Calculated properties

r²SCAN+rVV10 gives the reaction Si3H8(g) → Si2H5* + SiH3* (dissociative adsorption) at two bonded surface atoms (bare Ge and bare Ge) on otherwise H-covered Ge(110) (1.36 nm² cell) a smaller of the two new silicon–germanium bond lengths in the product structure of 2.39 Å and a final-state Si–Ge bond length (longer of the two bonds formed) of 2.40 Å.
r²SCAN+rVV10//rev-vdW-DF2 predicts that adsorbed SiI3N(CH3)2 on the Mo–Si-terminated t-MoSi2(110) surface (t = tetragonal) (remark: the same calculation in rev-vdW-DF2 missed its lab check) has an adsorption energy E_ads (negative = bound) of -2.75 eV and a formation energy referenced to gas-phase CH4, NH3, SiH4, HI and H2 of -3.28 eV.
r²SCAN+rVV10 predicts that La-doped wurtzite GaN with La on 16.7% of cation sites ((0001) film, biaxial strain ε = -2%, one quasi-random cation arrangement in a Ga40La8N48 cell) has a mean Ga charge state from Bader partitioning, positive for electron loss of 1.63 e, a mean La charge state from Bader partitioning, positive for electron loss of 1.84 e and a mean N charge state from Bader partitioning, positive for electron loss of -1.67 e.
r²SCAN+rVV10 on rev-vdW-DF2 geometries predicts that an ordered monolayer of the carboxylic acid C11H5F17O2 (R-COOH → RCOO* + ½ H2, R = 1H,1H,2H,2H-perfluorodecyl) on Cu(111) (clean surface) (1-molecule cell, 3.04 molecules/nm²) (remark: not checked against measurements) has a SAM formation energy per molecule vs the unfunctionalized surface and gas-phase precursor (negative if exothermic) of -1.56 eV and a work function of the unfunctionalized surface of 4.94 eV.
harmonic transition-state theory on rev-vdW-DF2 predicts that Al(CH3)ClF(a) → Al(CH3)F(a) + Cl(a) on RhAl(110)-Al/Rh (remark: this method missed its lab check on barriers) has a log10 of the rate constant of the forward reaction in s⁻¹ at 200 °C of 10.6, a log10 of the rate constant of the forward reaction in s⁻¹ at 300 °C of 11.0, a log10 of the rate constant of the forward reaction in s⁻¹ at 400 °C of 11.2, a log10 of the backward rate constant in site⁻¹ s⁻¹ at 300 °C and unit coverages of 10.0 and a log10 of the reactive sticking coefficient at 300 °C of 0.0.
RPBE at r²SCAN's lattice gives H_i–Sn_Si in diamond cubic Si (Cs-symmetric defect, net charge +1) a H-Si bond distance at the defect in the 64-site cell with one k-point of 1.535 Å.
r²SCAN-D4//ωB97X-D3(BJ) predicts that the gas-phase dissociative ionization e⁻ + CrO2H(OiPr) → CrO2H⁺ (rearranged) + OiPr + 2 e⁻ (remark: not checked against measurements; the double hybrid and the other functionals disagree) has a minimum energy thermochemically required for the reaction at 0 K of 11.66 eV.
r2SCAN predicts that an O atom (bonded to 1 In, 1 Ga and 2 Zn; 2.86 Å from the defect) at an O vacancy (charge 0; the missing O was bonded to 2 In and 2 Zn; nearest metals Zn at 1.7 Å, In at 2.0 Å, In at 2.1 Å, Zn at 2.4 Å and In at 3.2 Å) in non-crystalline In–Ga–Zn oxide with [In]:[Ga]:[Zn] = 1:1:2 (remark: such values missed their lab check; a learned potential made the glass) has a C_Q(¹⁷O) of -3.10 MHz and a η (EFG) of 0.29.
ωB97X-D3(BJ) gives gaseous ReO(OH)⁻ (doublet, anion of: hydroxooxorhenium) an E_ZPE of 0.396 eV.
scalar-relativistic r²SCAN predicts that the isolated neutral Ni–Ni diatomic system (screened-to-unscreened ratio of the internuclear potential, for the lowest state found) (remark: not checked against measurements) has a Coulomb screening function at an internuclear distance of 1.2 Å of 0.00272, a Coulomb screening function at an internuclear distance of 1.3 Å of 0.00168, a Coulomb screening function at an internuclear distance of 1.4 Å of 0.000958, a Coulomb screening function at an internuclear distance of 1.5 Å of 0.000472, a Coulomb screening function at an internuclear distance of 1.6 Å of 0.000143 and a Coulomb screening function at an internuclear distance of 1.8 Å of -0.000227.
PBE0-D3(BJ)//ωB97X-D3(BJ) gives gaseous IrFCl⁺ (quintet, cation of: chlorofluoroiridium) (remark: the singlet is spin-contaminated, so the true gap may differ much) an E(singlet) − E(quintet) of 0.59 eV.
HSE06 gives Al on La's site in hexagonal La2O3 [P-3m1] (charge -1, spin 1/2, about Cs symmetry, nucleus: La with 7 O at 2.35 to 2.70 Å, 6.81 Å from the atom with the most spin) (remark: hardly checked against measurements for such a metal; the cell is far too small for this state; the orbital term is left out, and may be large; the isotropic part lacks core polarization) a smallest-magnitude principal value of the ¹³⁹La hyperfine tensor of 13.1 MHz, a ¹³⁹La A-tensor principal component (intermediate in magnitude) of 13.7 MHz and a largest-magnitude principal value of the HFC tensor A(¹³⁹La) of 14.0 MHz.